{"compound": "AgHg2AlTe4", "space_group": "I-42m", "system": "at 3 GPa", "method": "HSE06", "cell volume per atom [Å3/atom]": 31}
{"compound": "IF", "space_group": "Cmcm", "method": "r2SCAN+D3(BJ)", "cell volume per atom [Å3/atom]": 29}
{"compound": "Hf2TiSe4Te2", "space_group": "P3m1, trigonal", "method": "r2SCAN+D3(BJ)", "cell volume per atom [Å3/atom]": 26}
{"compound": "LaRuGe", "space_group": "P4/nmm, tetragonal", "method": "r2SCAN+SOC", "cell volume per atom [Å3/atom]": 22}